* (benzene)(1,3-cyclohexadiene)ruthenium adsorbed on Ru(0001), with a full layer of H in fcc hollows, adsorbed as the whole molecule, 0.99 per square nanometre: r2SCAN+rVV10 shortest nonbonded C···Ru distance between adsorbate C and surface Ru 3.62 Å, largest adsorption-induced change in Ru-C bond length 0.018 Å